A Pt atom occupying an Al lattice site in AlN (charge -2, spin 1/2, about C1 symmetry, nucleus: N with 3 Al at 1.81 to 1.85 Å and 1 Pt at 2.17 Å, 2.17 Å from the atom with the most spin) was studied in PBEsol on HSE06 geometries, where its a_iso(¹⁴N) equals 9.80 MHz, its axial part b of the ¹⁴N hyperfine interaction (A∥ = a_iso + 2b) equals 5.56 MHz, its quadrupolar coupling constant CQ for nitrogen-14 equals 2.17 MHz and its Voronoi atomic spin population ρ equals 0.112 electrons.